Calculated properties

solid Al(hmds)2(C7H13N)H (C7H13N has SMILES C1CN2CCC1CC2) (hypothetical molecular crystal built by substitution into the Ga analogue's structure, P-1, 2 f.u. per primitive cell) was studied in r2SCAN+rVV10//rev-vdW-DF2 (remark: the same calculation in rev-vdW-DF2 missed its lab check on differences between like compounds; melting and decomposition are ignored), where its log10 of the vapor pressure in Pa at 25 °C equals -8.3, its log10 of the vapor pressure in Pa at 200 °C equals 1.0, its log10 of the vapor pressure in Pa at 250 °C equals 2.5, its log10 of the vapor pressure in Pa at 300 °C equals 3.7 and its T_sub(P_vap = 1 Torr) equals 511 K.
Within PBE0-D4//rev-vdW-DF2, solid C12H37B2N5Si2 (SMILES CN(C)B(N[Si](C)(C)C)N(B(N(C)C)N(C)C)[Si](C)(C)C) (molecular crystal, sp. gr. P21/c, Z(primitive) = 4) (remark: the same calculation in rev-vdW-DF2 missed its lab check on differences between like compounds; melting and decomposition are ignored) is found to have a log10 of the vapor pressure in Pa at 25 °C of 1.2, a log10 of the vapor pressure in Pa at 75 °C of 3.5, a log10 of the vapor pressure in Pa at 125 °C of 5.3, a log10 of the vapor pressure in Pa at 175 °C of 6.6 and a T_sub(P_vap = 1 Torr) of 316 K.